Computed values

At the GGA-PBEsol level, a Be interstitial defect in cubic scandia [Ia-3] (in the lowest form on its migration path) (remark: not checked against measurements) shows a lowest eigenvalue of the elastic dipole tensor in charge state +2, with the Fermi level at the VBM (positive for lattice expansion) of 7.7 eV, an intermediate principal value of the elastic dipole tensor (positive = expansive) for charge state +2, Fermi level at the VBM of 8.5 eV and a maximum principal elastic dipole, charge +2, EF − E_VBM = 0 (positive for expansion) of 11.7 eV.

According to DD-r²SCAN, B on C's site next to Be on Si's site in 4H-SiC [P63mc] (in its lowest form at each charge) (remark: not checked against measurements) has a lowest eigenvalue of the elastic dipole tensor in charge state -1, with the Fermi level at the VBM (positive for lattice expansion) of -0.2 eV, an intermediate principal value of the elastic dipole tensor (positive = expansive) for charge state -1, Fermi level at the VBM of 7.5 eV and a maximum principal elastic dipole, charge -1, EF − E_VBM = 0 (positive for expansion) of 11.9 eV.

According to HSE, the complex formed by a Sc substitutional on Ga and a F interstitial defect in gallium nitride (in its lowest form at each charge) (remark: not checked against measurements) has a lowest eigenvalue of the elastic dipole tensor in charge state -1, with the Fermi level at the VBM (positive for lattice expansion) of 16.4 eV, an intermediate principal value of the elastic dipole tensor (positive = expansive) for charge state -1, Fermi level at the VBM of 16.5 eV and a maximum principal elastic dipole, charge -1, EF − E_VBM = 0 (positive for expansion) of 17.2 eV.

At the HSE level, the complex formed by an Ag substitutional on Zn and a Zn monovacancy in zinc-blende ZnS [F-43m] (in its lowest form at each charge) (remark: the pair may not be bound; not checked against measurements) shows a lowest eigenvalue of the elastic dipole tensor in charge state -3, with the Fermi level at the VBM (positive for lattice expansion) of 0.4 eV, an intermediate principal value of the elastic dipole tensor (positive = expansive) for charge state -3, Fermi level at the VBM of 1.0 eV and a maximum principal elastic dipole, charge -3, EF − E_VBM = 0 (positive for expansion) of 1.5 eV.

At the DD-r²SCAN level, the complex formed by an Al substitutional on Hf and a W substitutional on Hf in monoclinic hafnia [P2₁/c] (in its lowest form at each charge) (remark: the supercell may bias an open shell's anisotropy; not checked against measurements) shows a lowest eigenvalue of the elastic dipole tensor in charge state 0 (positive for lattice expansion) of -25.9 eV, a second-largest principal component of the elastic dipole tensor for charge state 0 (positive if the defect expands the lattice) of -11.8 eV and a highest principal component of the elastic dipole tensor, P_max (charge state 0, positive for expansion of the host) of -6.4 eV.

At the HSE level, the complex formed by a S substitutional on N and a N monovacancy in aluminum nitride (in its lowest form at each charge) (remark: not checked against measurements) shows a lowest eigenvalue of the elastic dipole tensor in charge state -1, with the Fermi level at the VBM (positive for lattice expansion) of 12.8 eV, an intermediate principal value of the elastic dipole tensor (positive = expansive) for charge state -1, Fermi level at the VBM of 17.6 eV and a maximum principal elastic dipole, charge -1, EF − E_VBM = 0 (positive for expansion) of 27.4 eV.

According to HSE, interstitial C in cubic BAs [F-43m] (in the lowest form on its migration path) (remark: not checked against measurements) has a lowest eigenvalue of the elastic dipole tensor in charge state -2, with the Fermi level at the VBM (positive for lattice expansion) of -2.9 eV, an intermediate principal value of the elastic dipole tensor (positive = expansive) for charge state -2, Fermi level at the VBM of 5.0 eV and a maximum principal elastic dipole, charge -2, EF − E_VBM = 0 (positive for expansion) of 28.2 eV.

At the r²SCAN level, the complex formed by a N substitutional on O and a Zr substitutional on In in bixbyite indium(III) oxide [Ia-3] (in its lowest form at each charge) (remark: not checked against measurements) shows a lowest eigenvalue of the elastic dipole tensor in charge state 0 (positive for lattice expansion) of 0.6 eV, a second-largest principal component of the elastic dipole tensor for charge state 0 (positive if the defect expands the lattice) of 0.9 eV and a highest principal component of the elastic dipole tensor, P_max (charge state 0, positive for expansion of the host) of 2.1 eV.

According to HSEsol, Al on Si's site next to F on O's site in HfSiO4 [I41/amd] (in its lowest form at each charge) (remark: not checked against measurements) has a lowest eigenvalue of the elastic dipole tensor in charge state 0 (positive for lattice expansion) of 2.3 eV, a second-largest principal component of the elastic dipole tensor for charge state 0 (positive if the defect expands the lattice) of 6.3 eV and a highest principal component of the elastic dipole tensor, P_max (charge state 0, positive for expansion of the host) of 12.1 eV.

According to r²SCAN, the complex formed by a Ga substitutional on Si and a Mg substitutional on Si in α-quartz silica (in its lowest form at each charge) (remark: the pair may not be bound; the supercell may bias an open shell's anisotropy; not checked against measurements) has a lowest eigenvalue of the elastic dipole tensor in charge state -2, with the Fermi level at the VBM (positive for lattice expansion) of 1.0 eV, an intermediate principal value of the elastic dipole tensor (positive = expansive) for charge state -2, Fermi level at the VBM of 4.1 eV and a maximum principal elastic dipole, charge -2, EF − E_VBM = 0 (positive for expansion) of 10.0 eV.

According to GGA-PBEsol, a C interstitial defect in gallium phosphide (in the lowest form on its migration path) (remark: not checked against measurements) has a lowest eigenvalue of the elastic dipole tensor in charge state +2, with the Fermi level at the VBM (positive for lattice expansion) of -0.4 eV, an intermediate principal value of the elastic dipole tensor (positive = expansive) for charge state +2, Fermi level at the VBM of 6.4 eV and a maximum principal elastic dipole, charge +2, EF − E_VBM = 0 (positive for expansion) of 16.9 eV.

According to HSE, the complex formed by an As-on-Ga antisite and a N substitutional on As in gallium arsenide (in its lowest form at each charge) has a lowest eigenvalue of the elastic dipole tensor in charge state 0 (positive for lattice expansion) of -14.5 eV, a second-largest principal component of the elastic dipole tensor for charge state 0 (positive if the defect expands the lattice) of -14.5 eV and a highest principal component of the elastic dipole tensor, P_max (charge state 0, positive for expansion of the host) of 4.4 eV.